Calculated properties

| formula | space group | system | functional | remark | result |
|---|---|---|---|---|---|
| MnScSr2O5F | Pmmm, No. 47 | - | MACE-MPA-0 (machine-learned potential) | not the ground state; without LO-TO splitting | ω_max(Γ) 672 cm-1 |
| ferrous sulfide | P4/nmm, No. 129 | - | LDA | - | electronic DOS in a window of about ±0.4 eV centered on the Fermi energy 0.689 states/eV per atom |
| Zn3CaTe4 | Amm2, No. 38 | - | HSE06@PBE | - | calculated smallest direct gap 1.812 eV |
| Ti2CaBaO6 | I-42m, No. 121 | +1.2% biaxial strain in the (100) plane | rigid-ion Morse (force field) | - | volume per atom 12.4 Å³ per atom |
| AlCrNbC | P-6m2, No. 187 | +1.6% biaxial strain in the (11-20) plane | PBEsol | - | calculated electronic band gap 0.00 eV |
| IrO2 | P42/mnm | at 4 GPa | PBE | - | electronic DOS in a window of about ±0.2 eV centered on the Fermi energy 0.470 states/eV per atom |
| lithia | Pn-3m, No. 224 | - | HSE06 | - | calculated smallest direct gap 4.760 eV |
| Si2GeO6 | C2, No. 5 | +3% biaxial strain in the (001) plane | HSE06@PBE | - | calculated smallest direct gap 6.564 eV |
| vysotskite (PdS) | P42/m | - | r2SCAN | - | single-crystal elastic constant C33 203.4 GPa; single-crystal elastic constant C44 26.48 GPa; Poisson's ratio ν_H in the Hill approximation 0.370; longitudinal sound speed in the polycrystalline material 5.115 km s⁻¹; transverse wave speed c_T in a polycrystalline solid 2.322 km s⁻¹; elastic-constant Debye temperature T_D 300.9 K |
| Pb2HfNbO6 | P4mm | - | SevenNet-l3i5 (machine-learned potential) | - | energy per atom referenced to the P4/mmm structure 7.79 meV/atom |
| Ge3C5 | Cm | - | GFN1-xTB (tight binding) | - | volume per atom 13.5 Å³ per atom |
| K2BrI | P4/mmm, No. 123 | - | HSE06@PBE | - | calculated electronic band gap 3.99 eV |
| cubic dirubidium hexafluoromanganate | - | +0.8% biaxial strain in the (111) plane | HSEsol | - | maximum site-projected spin moment 2.895 μ_B |
| Zr2HfO6 | Immm, No. 71 | - | SevenNet-l3i5 (machine-learned potential) | - | E_form -3.34 eV/atom |
| CoFeB | Fmmm, No. 69 | - | PBEsol | - | magnetic moment per atom 0.91 μB/atom |
| ZrAl2BaO6 | P4/mmm, No. 123 | - | HSE06@PBE | - | calculated smallest direct gap 4.075 eV |